[rev-vdW-DF2] bare Ir(111), ordered monolayer of the alkyne C12H5F17 (R-C≡CH → RCC* + ½ H2, R = 1H,1H,2H,2H-perfluorodecyl), 3.14 molecules per nm², 2 per cell (remark: this kind of calculation missed its lab check; such changes were mostly too negative): change in work function on coating = -0.47 eV
[CCSD(T)//ωB97X-D3(BJ)] gaseous ZrH(NHMe)3, name: hydridotris(methylamido)zirconium (remark: not checked against measurements): vertical ionization energy = 8.70 eV, adiabatic ionization energy = 7.84 eV
[HSE06] N on C's site with added H near the interface of nitrided SiO2 on the polar faces of 4H-SiC, 4H-SiC (0001) Si-face/SiO2 after nitridation, interface 1, 1.4 Å into the 4H-SiC (remark: one site in one model): net spin moment (charge state -2) = 0.00 μB
[HSE06 on r2SCAN geometries] amorphous InGaZnO_x (In/Ga/Zn molar ratio 2/3/1), O atom (bonded to 1 In and 2 Ga; 2.86 Å from the defect) at an O vacancy (charge +2; the missing O was bonded to 2 In and 2 Ga; nearest metals Ga at 2.2 Å, In at 2.4 Å, In at 2.5 Å, Ga at 3.0 Å and Ga at 3.3 Å) (remark: such values missed their lab check; a learned potential made the glass): quadrupole coupling C_Q of ¹⁷O = 5.96 MHz
[PBEsol + Landauer transport] Si-decorated Σ3(110) twist GB in bcc-W, substitutional at W site, 1.17 solute atoms/nm² (remark: the same calculation in r2SCAN missed its lab check on pure metals' clean boundaries; the functionals differ widely on the added resistance; may not be converged): specific resistance added to the clean boundary's = 0.11 fΩ m², specific resistance = 1.46 fΩ m², mean electron reflection probability = 56.4 %, Landauer conductance per area = 0.3862 ×10¹⁵ S/m²
[PBEsol on r2SCAN geometries] interstitial La in amorphous WSi2, largest interstitial voids as initial sites, relaxed, arithmetic mean over sites (remark: not checked against measurements; a learned potential made the glass): solution energy (against bulk La) = -0.50 eV
[HSE06 + one-dimensional multiphonon theory] cubic In2O3, point defect Tc_In, In site with O coordination number 6 and average bond distance 2.18 Å, supercell moment 2 μB for charge +2, 3 μB for charge +1, metastable atomic arrangement for charge +2 (remark: other routes probably dominate; depends on where the coupling is taken; such values missed their lab check badly, and real capture can be far faster): direct multiphonon capture cross-section at 300 K (electron capture at charge +2) = 2.3e-17 cm², direct multiphonon capture cross-section at 150 K (electron capture at charge +2) = 2.2e-17 cm², direct multiphonon capture cross-section at 450 K (electron capture at charge +2) = 3.1e-17 cm², direct multiphonon capture coefficient at 300 K (electron capture at charge +2) = 5.7e-10 cm³/s, activation energy of the capture cross-section near 300 K (electron capture at charge +2) = 0.02 eV
[harmonic transition-state theory on r2SCAN+rVV10//rev-vdW-DF2] reaction Al(CH3)2Cl* → Al(CH3)2* + Cl* on Al-terminated θ-CuAl2(001) precovered with 3.8 (Cp) per nm², 1.83 nm² surface supercell (remark: the same calculation in rev-vdW-DF2 missed its lab check on clean surfaces' barriers; the barrier may be far too high, as the path may not begin at the reactant's lowest pose; the surface itself rearranges; the layer rearranges into a higher form than its reference, and a lower one may exist; the search may have missed a lower arrangement of the layer; any barrier to entering the layer is left out; only an estimate, as no saddle converged; may be too fast, as any rise to the separated fragments isn't counted): log10 of the reaction probability per collision from the gas (300 °C, if the layer doesn't block it) = -9.0
[LAK on r2SCAN geometries] a-InGaO (In:Ga = 2:1), In atom (bonded to 6 O; 3.98 Å from the defect) at an O vacancy holding one H (charge +1; as H on metal; the missing O was bonded to 4 In; nearest metals In at 2.1 Å, In at 2.1 Å, In at 2.4 Å, In at 2.5 Å and Ga at 3.4 Å) (remark: such values missed their lab check, which had only other elements; a learned potential made the glass): quadrupole coupling C_Q of ¹¹⁵In = -236 MHz
[PBEsol on HSE06 geometries] monoclinic ZrO2 in P21/c, No. 14, Ge_Zr–Si_Zr center, charge state +1, total spin 1/2, approximate point group C1: net spin on all the Ge atoms = 0.00 electrons, net spin on all the O atoms = 1.01 electrons, net spin on all the Si atoms = 0.00 electrons, net spin on all the Zr atoms = -0.01 electrons
[r2SCAN] amorphous InGaZnO_x (In/Ga/Zn molar ratio 1/3/2), In atom (with a share of the trapped electrons; neighbours O at 2.23, 2.24, 2.25, 2.25 and 2.46 Å; nearest metal Ga at 2.57 Å; 3.62 Å from the defect) at interstitial H (charge -1; as a hydroxyl; nearest metals Ga at 2.3 Å, Zn at 2.4 Å, Zn at 2.7 Å, In at 2.8 Å and Ga at 2.8 Å) (remark: such values missed their lab check, which had only other elements; a learned potential made the glass; metals trap two of the electrons, and in HSE06 such forms are almost never as stable as charge +1; includes a lasting rearrangement of the glass): quadrupole coupling C_Q of ¹¹⁵In = -337 MHz, field-gradient asymmetry η = 0.81
[r2SCAN+rVV10] isolated Co adatom on Mo(110) with 25% Cu in the top layer (remark: not checked against measurements; a lower route may have been missed; functionals disagree on its spin; the added element's arrangement is assumed): barrier for exchange with a surface atom = 0.970 eV